According to optB88-vdW//rev-vdW-DF2, the reaction Mo(N(CH3)2)4(g) + 4 BH3(g) → Mo(s) + 4 BH2N(CH3)2(g) + 2 H2(g) (remark: this method missed its lab check, putting depositions too far uphill) has a reaction energy (electronic) of -8.02 eV, a ΔG_rxn (200 °C, each gas at 1 bar) of -8.22 eV, a ΔG_rxn (300 °C, each gas at 1 bar) of -8.29 eV and a ΔG_rxn (400 °C, each gas at 1 bar) of -8.37 eV. At the DD-r2SCAN level, a vacancy of Y in cubic Y2O3 (space group Ia-3) (on the Y site with 6 O neighbours at a mean 2.28 Å, net spin 0 μB at charge -1 and 1 μB at charge -2, in a metastable form at charge -2) (remark: one charge is never the lowest (negative U)) shows a (-1/-2) thermodynamic transition level above the valence band edge of 2.32 eV and a (-1/-2) thermodynamic transition level below the conduction band edge of 4.50 eV. At the r2SCAN ΔSCF on r2SCAN+rVV10 geometries level, a Cl atom (in Cl3Ti; bonded to Ti) of the adsorbed product of the step TiCl4 → TiCl3* + Cl* on W(110)-(2×1)-O (θ = 1/2, 3-fold hollow sites) (coverage 0.88 per nm²) (remark: its lab check passed, but had no case like this; the product may have lower forms) shows a binding energy of the Cl 2p3/2 photoemission line (zero at the Fermi level, calibrated using one measured line) of 198.25 eV. At the hybrid DFT (HSE06) level, a complex of the hydrogen interstitial and substitutional indium on the hafnium site in monoclinic hafnium(IV) oxide (space group P21/c) (charge -1, spin 1/2, about C1 symmetry, nucleus: O with 4 Hf at 2.12 to 2.28 Å, 2.14 Å from the atom with the most spin) (remark: this charge is never the stable one) shows a principal component of A(¹⁷O) with the smallest absolute value of 3.28 MHz, a principal component of A(¹⁷O) with the second-largest magnitude of 4.87 MHz, a principal component of A(¹⁷O) with the largest absolute value of -16.8 MHz and a core-polarization contribution to the ¹⁷O isotropic hyperfine coupling constant of 3.91 MHz. At the BEEF-vdW on rev-vdW-DF2 geometries level, an ordered monolayer of the carboxylic acid C5H10O2 (R-COOH → RCOO* + H*, R = butyl, H* on a surface anion) on adsorbate-free α-Al2O3(0001) (3.41 molecules per nm², 2 per cell) (remark: not checked against measurements) shows an average reaction energy per adsorbate (uncoated surface and gas as reference, negative = favourable) of -2.45 eV. At the DFT (r2SCAN) level, a complex of substitutional scandium on the gallium site and substitutional beryllium on the gallium site in wurtzite gallium mononitride (charge 0, Cs symmetry) shows a mean Be–N distance (defect Be to 3 N neighbours) of 1.694 Å and a net spin magnetic moment of 1 μ_B. According to DFT (r2SCAN), an O vacancy with added S near the interface of amorphous HfO2 on amorphous InGa3Zn2O8 (0.7 Å into the amorphous InGa3Zn2O8 from interface 1) (remark: one site in one model; one charge is only metastable; the glass itself may hold the carrier; includes a wider rearrangement of the stack; an unsure charge correction; the same calculation in HSE06 missed its lab check) has an ε(+6/+5) − E_VBM, a-InGa3Zn2O8 of 2.43 eV. At the hybrid DFT (HSE06) level, nitrogen vacancy near the interface of (1-100)-oriented GaN with Si3N4 (0.5 Å into the GaN from interface 2, at a site bonded to 3 Ga + 1 Si) (remark: one site in one model; this method missed its lab check) shows an ε(0/-1) − E_VBM, a-Si3N4 of 1.43 eV and a depth of the (0/-1) defect level below the conduction band edge of amorphous Si3N4 of 3.01 eV.